Be-doped 4H-SiC (P6₃mc, 3.0×10²¹ cm⁻³, 6.25% of C sites substituted), neutral dopant in a periodic supercell, quasi-cubic site with 4 Si neighbors, undoped r2SCAN lattice parameters, 3m site symmetry, without SOC by HSE06 on r2SCAN geometries (remark: not checked against measurements; another form is close in energy, and other methods may prefer it; the valence band edge is ill-defined) => calculated mean position of the lowest impurity band in the majority spin channel within the gap above E_VBM 0.29 eV, calculated E_min(IB, majority spin) − E_VBM for the lowest in-gap impurity band -0.61 eV, calculated top of the lowest majority-spin impurity-derived gap band above E_v 0.82 eV, fractional occupation of the lowest-energy majority-spin impurity band in the gap 100 %, share on Be of the lowest majority-spin impurity band in the gap 26 %, projection onto Be's neighbours of the lowest-lying spin-majority in-gap impurity band 36 %
CoSi₂ (Fm3̄m), random distribution of silicon vacancies, 18% Si-site defects, equivalent to 12.1 in every 100 lattice sites, spins initialized ferromagnetically by LDA on PBEsol geometries (remark: the lattice partly rebuilt itself on relaxing; a cell changed shape, which a film might not allow; not fully relaxed) => mean absolute local magnetic moment 0.00 Bohr magnetons, largest local magnetic moment magnitude 0.00 Bohr magnetons
α-cristobalite SiO2(101) with 4.9 single silanols per nm², band of the symmetric C-H stretch of CH3 bonded to O (3 modes per cell) at the reacting site before the step O-Hf(OMe)3* → O-HfH(OMe)2* + H2C=O (earlier: Hf(OMe)4 monomer binds at O-H and loses OMe as MeOH), 1.6 nm² cell by PBEsol => ⟨d⟩ of the stretching bonds 1.106 angstrom
α-Al₂O₃ (R3̄c), Zr_Al–Zr_Al center, charge -1, spin 1/2, about Ci symmetry, nucleus: Zr with 6 O at 2.07 to 2.23 Å, part of the defect and with the most spin, mean of 2 alike by HSE06 (remark: hardly checked against measurements for such a metal; much of the isotropic part may be the PAW potential's error; the isotropic part is numerically unsure by about 3 MHz; the orbital term is left out, and may be large; the isotropic part lacks core polarization) => smallest-magnitude principal value of the ⁹¹Zr hyperfine tensor 7.90 MHz, intermediate-magnitude principal value of the ⁹¹Zr hyperfine tensor 22.0 MHz, zirconium-91 principal hyperfine coupling (largest in magnitude) 48.1 MHz
alpha-Ge, B_Ge–Liᵢ center, at the measured lattice, charge 0, atom: Li with 1 B at 2.29 Å and 9 Ge at 2.53 to 2.91 Å, part of the defect by PBEsol ΔSCF on r2SCAN geometries (remark: such values missed their lab check, which had only other elements; one k-point can split like atoms by about 0.3 eV) => Li 1s core-level shift with respect to the lithium interstitial in the +1 charge state -0.45 eV
InGaZnO₄ (amorphous, 6.9 surface OH per nm²), surface O atom (bonded to 2 Zn, and to Zr of the adsorbate; accepting an H bond from O; 1.7 Å below the adsorbate-free surface's top heavy atom) beside the adsorbed product of the step O-H* + O-Zr(NMe2)3* → (O)2Zr(NMe2)2* + HNMe2 (earlier: Zr(NMe2)4 binds at O-H and loses NMe2 as HNMe2), surface concentration Γ = 0.86 nm⁻² by r2SCAN+rVV10 (remark: one small patch, and a learned potential made the glass; the surface is metastable, as it has a lower form; the product may have lower forms) => minimum O–Zn bond length 1.97 angstrom, max. O-Zn bond distance 1.99 angstrom, O–Zr(ads) bond length 2.05 angstrom, accepted H-bond length (H···acceptor, O donor) 2.05 angstrom
Ti(OiPr)4 adsorbed on bare β-Si3N4(0001), 0.67 intact molecules per nm² by HSE06-D3//r2SCAN+rVV10 (remark: not checked against measurements; the surface is metastable, as it has a lower form) => adsorption energy (negative if bound) -6.53 eV
OH-functionalized Si(111) surface with one group bonded to each top-layer Si, band of the torsion of OH bonded to Si (2 modes per cell) at the reacting site before the step O-H* + SiMe3(NMe2) → O-SiMe3* + HNMe2, A_cell = 1.2 nm² by PBEsol (remark: not checked against measurements; an idealized termination; less sure, as it couples to atoms that were held) => IR intensity per cell with the field normal to the surface 0.1 km/mol
AlI on Al-terminated θ-CuAl₂(001) with 15.7 Al/nm² precoverage, lateral cell area: 1.46 nm² by rev-vdW-DF2 (remark: this method missed its lab check on clean surfaces; the surface itself rearranges) => adsorption energy E_ads (negative = bound) -2.02 eV, adsorption energy penalty vs. the clean surface (positive = weaker binding) -0.10 eV
Nb (Im3̄m), Ge_Nb at the 1/2⟨111⟩ screw dislocation, b = 1/2⟨111⟩, ξ ∥ ⟨111⟩, defect repeated periodically every 8.5 Å along the line by PBEsol => distance between Ge and its closest neighboring atom in the bulk 2.81 angstrom, net charge on the germanium atom from Löwdin population analysis, in the bulk -0.50 e
V_O defect in the interface region of a-SiO₂ on a-InGaZnO₄, interface model 2, 0.4 Å deep in a-SiO₂, measured from interface 1 by r²SCAN (remark: one site in one model; a metastable level in HSE06; includes a wider rearrangement of the stack; the same calculation in HSE06 missed its lab check) => +1/0 trap level above the valence band edge of amorphous InGaZnO₄ 0.59 eV
gaseous Ni(NH2)2 by PW6B95-D3(BJ)//ωB97X-D3(BJ) (remark: the singlet is spin-contaminated, so the true gap may be twice this) => ΔE(triplet → singlet) 26.3 kJ/mol
amorphous In-Ga-Zn oxide (In:Ga:Zn = 1:4:1), Ga atom (bonded to 4 O; 2.77 Å from the defect) at an O vacancy holding two H (charge +2; as one H on metal and a hydroxyl; the missing O was bonded to 1 In, 1 Ga and 1 Zn; nearest metals Ga at 2.1 Å, Zn at 2.2 Å, In at 2.7 Å, Ga at 2.8 Å and Zn at 3.1 Å) by r²SCAN (remark: such values missed their lab check; a learned potential made the glass) => ⁷¹Ga quadrupolar coupling constant C_Q 13.6 MHz, EFG asymmetry parameter η 0.63
ordered GeSe₀.₇₅S₀.₂₅ (P1̄), point defect Znᵢ, atomically ordered alloy by r2SCAN+rVV10 with HSE06 band edges (remark: a lower state may be missing) => (2+/0) thermodynamic transition level above the valence band edge 0.71 eV, (2+/0) thermodynamic transition level below the conduction band edge 0.75 eV
suspended 6-cation-layer-thick TiO₂ membrane cut parallel to the (101) plane of anatase (I41/amd), unpassivated slab, 2×1 in-plane supercell, 1 Ge in place of Ti per 39 Å², dopants in the outermost cation plane by r2SCAN+rVV10 (remark: this method missed its lab check) => segregation energy of Ge from the film's middle, negative if favorable 0.096 eV per Ge
Zn₂SiO₄ glass, reaction Si-O + CH3OH → Si-OCH3 + H-O of one molecule with one Si-O bond, attack at Si with 4 O nearest neighbors, breaking a typical 1.66 Å bond to O, which has 2 Si and 1 Zn neighbors and bond angles of 120° and 121° with that bond by transition-state theory on r2SCAN+rVV10 (remark: not checked against measurements; a learned potential made the glass; other bonds change too; may be several orders of magnitude too high; the search is unsure in glasses with a metal; includes the molecule's move from another atom, where it may react more easily; a higher saddle may lie on the way; no tunnelling or back reaction) => log10 rate coefficient (s⁻¹, molecule already at the bond, 25 °C) 1.3